Simulation summary

Q: What does r2SCAN-D4//ωB97X-D3(BJ) give for the product complex of the gas-phase protolysis Ir(acac)(cod) + CH3OH → Ir(CH3O)(cod) + Hacac (singlet; Hacac: acetylacetone (enol), acac: acetylacetonate, cod: 1,5-cyclooctadiene) (remark: not checked against measurements)?
A: The ΔH_298 with respect to the isolated reactants is 49.9 kJ/mol.

Task: estimate the r2SCAN ΔSCF on r2SCAN+rVV10 geometries result for a surface W atom (bonded to 10 W, and to Ga of the adsorbate; level with the adsorbate-free surface's top heavy atom; one of 3 alike) beside reacted GaMe3 (split into CH3Ga (on W) and 2 × CH3 (on W)) on bare (110)-oriented tungsten surface (coverage 0.88 per nm²) (remark: its lab check passed, but had no case like this; other products may be lower).
Answer: Fermi-referenced W 4f7/2 XPS binding energy calibrated to a single measured peak 31.01 eV, W 4f7/2 CLS relative to the substrate component -0.39 eV, initial-state contribution to the W 4f7/2 core-level shift relative to the substrate peak -0.25 eV and W 4f7/2 core-level shift from the substrate line (final-state part only) -0.14 eV

Q: What does HSE06-D3(BJ)//r2SCAN+rVV10 give for the reaction Si2Cl6(g) → Si2Cl5* + Cl* (dissociative adsorption; the two halves go to the two atoms of one dimer) at whichever two nearby dimer atoms give the lowest path (bare Si and bare Si) on clean Si(001)-2×1 (2.36 nm² cell) (remark: r2SCAN+rVV10 missed its lab check on barriers; a lower path may exist)?
A: The Ea (relative to the adsorbed state) is 0.50 eV, the saddle-point energy relative to the separated reactants is -0.45 eV, the reverse barrier is 2.46 eV and the overall activation energy, largest rise from any state to a later one is 0.50 eV.

Task: estimate the r2SCAN+rVV10 result for Si₂H₆(ads) on β-Si₃N₄(0001), surface termination 6.0 OH/nm² + 6.0 NH/nm² (coverage 0.67 per nm², intact) (remark: the surface is metastable, as it has a lower form).
Answer: deformation energy of the surface 0.01 eV, adsorbate preparation energy 0.01 eV, interaction energy of the strained adsorbate and surface in the distortion/interaction analysis -0.40 eV and non-local van der Waals contribution to the adsorption energy -0.25 eV

Q: What does r2SCAN meta-GGA give for (0001) cleavage through a layer of substitutional Li on Ru sites in Ru (ruthenium metal) (space group P6₃/mmc) (3.95 Li per nm² or 1 per 4 primitive cells of the plane, neutral cell, cut between atomic planes 2.13 Å apart)?
A: The unrelaxed E_sep (opening δ = 2.2 Å) is 4.688 J/m2 and the unrelaxed W_sep at large separation is 5.180 J/m2.

Task: estimate the rev-vdW-DF2 result for the reaction Al(C2H5)* + H* → Al* + C2H6* on Al/Ni-terminated NiAl(110).
Answer: r(Al···C) of the scissile bond in the transition structure 2.21 Å, d(C–H) at the transition state for the incipient bond 1.48 Å, magnitude of the TS imaginary frequency with the slab atoms held fixed 1253 cm-1, net adsorbate charge at the transition state from Bader analysis 0.62 e and zero-point vibrational energy correction to the forward reaction barrier -0.03 eV

Q: What does ωB97M-V/SMD//B3LYP-D4 with 12 explicit outer waters plus a DLPNO-CCSD(T) correction found without them give for the aqueous equilibrium [MoO4]²⁻ + C6H6O ⇌ [MoO3(C6H5O)(OH)]²⁻ (ligand, in any protonation state: phenolate) (remark: not checked against measurements, and ωB97M-V/SMD's mean absolute error on binding constants is 1.8 log units)?
A: The log K at 25 °C is -7.0.

Task: estimate the B2GP-PLYP-D3(BJ)//ωB97X-D3(BJ) result for the reaction InH(OH)₂(g) + e⁻ → InH(OH)⁺(g) + OH⁻(g) + e⁻ (remark: not checked against measurements).
Answer: reaction threshold energy from thermochemistry at 0 K 9.09 eV